SrCuP$_{3}$ (P2$_{1}$2$_{1}$2$_{1}$, orthorhombic) by DFT-HSE06 → computed least direct gap 1.55 eV
BaSrAgInP$_{2}$H$_{2}$ (Pmna, orthorhombic) by DFT-r2SCAN → shear modulus 27 GPa, Young's modulus 67 GPa
ScTi$_{2}$N$_{3}$ (C2/m, monoclinic) by r²SCAN+DMFT at 600 K with no U on the anions → weight of the conductivity under 0.5 eV by DMFT, as a share of the bands' 97 %, daylight transmittance of a 10 nm film by DMFT 79 %, solar absorptance of a metal's flat surface by DMFT 37 %, absorption coefficient at 633 nm by DMFT 38.8 per μm, reflectance at 633 nm by DMFT 64 %, paramagnet's gap in DMFT's optics 0.0 eV
Mg$_{2}$TiCl$_{6}$ (P-31m, trigonal) by r²SCAN+U+rVV10 → computed least direct gap 2.32 eV
Mg3Al2Si3O12 (Ia-3d) by r²SCAN, of the electrons alone, at long wavelengths → birefringence 0.000, refractive index 1.707 [expt.: refractive index = 1.705 (pyrope, single crystal, at 589 nm)]
La$_{2}$Cu$_{3}$Ga$_{5}$ (P4mm, tetragonal) by DFT-r2SCAN → phonon-limited resistivity at 300 K along the best direction 18.50 μΩ cm, ratio of the highest to the lowest resistivity by direction 2.06, phonon-limited resistivity at 77 K by Ziman's formula in r2SCAN 4.20 μΩ cm, rise of the phonon-limited resistivity with temperature at 300 K in r2SCAN 0.350 % per K, Drude lifetime of the electrons at 300 K in r2SCAN 9.5 fs, plasma energy in r2SCAN 4.79 eV
MoAs$_{2}$Te$_{2}$ (P3m1, trigonal) by DFT-HSE06 → computed band gap 1.0 eV
NaSbTeSe (R3m, rhombohedral), temperature: 900, bands: hse06, carriers: holes, doping: 19 by r²SCAN's bands fitted to HSE06's (with spin-orbit coupling) → band gap of the bands used, in HSE06 with spin-orbit coupling 1.13 eV
CuSnNb$_{3}$S$_{6}$ (P6$_{3}$, hexagonal), (0001) surface plane by DFT-r2SCAN → surface energy 0.2 J/m²
half-Heusler LuPdSb, temperature: 300, bands: hse06, carriers: holes, doping: 19 by AMSET without the carriers' screening of phonons (r²SCAN's bands fitted to HSE06's, with spin-orbit coupling) → mobility of holes at 300 K by AMSET 984 cm²/(V s), mobility of holes at 300 K by AMSET along the second-best axis 984 cm²/(V s), share of polar phonons in the pure crystal's scattering of holes at 300 K 89 %, rate at which polar phonons scatter holes in the pure crystal at 300 K 8.3 per ps, mobility with 10¹⁹ holes per cm³ at 300 K by AMSET 466 cm²/(V s), conductivity with 10¹⁹ holes per cm³ at 300 K by AMSET 746 S/cm
Li4ZnP2 (R3m) by r²SCAN+rVV10 → density 2.63 g/cm³, energy above competing phases 24 meV/atom, cohesive energy 2.88 eV/atom
B4AsP3 (I-42m), temperature: 300 by Boltzmann equation in PET-MAD, on a structure that the potential relaxed and DFT didn't → share of the lattice thermal conductivity that is tunnelling between modes at 300 K by the Boltzmann equation in a learned potential 0.05 %, share of the heat-carrying phonons' scattering that is by four-phonon collisions at 300 K by the Boltzmann equation in a learned potential 2.9 %, free path beyond which half of the heat is carried at 300 K by the Boltzmann equation in a learned potential 808.1 nm, lattice thermal conductivity along a at 300 K by the Boltzmann equation in a learned potential 283.09 W/(m K), lattice thermal conductivity along b at 300 K by the Boltzmann equation in a learned potential 283.09 W/(m K), lattice thermal conductivity along c at 300 K by the Boltzmann equation in a learned potential 264.78 W/(m K)
thortveitite-type scandium pyrogermanate by DFT-HSE06 → computed least direct gap 6.37 eV
HgCd$_{3}$Se$_{4}$ (Pmn2$_{1}$, orthorhombic), (120) surface plane by r²SCAN+rVV10 → surface energy 0.4 J/m²
NF3 (P63mc), (11-21) surface by r²SCAN+rVV10 → surface energy 0.1 J/m²
In$_{4}$GaAl$_{3}$Te$_{8}$I$_{4}$Br$_{4}$ (P3m1, trigonal) by DFT-HSE06 → computed band gap 1.7 eV